Calculated properties

RhGd₂Si₃ in P6/mmm, #191; DFT-r2SCAN; calculated VBM–CBM gap 0.00 eV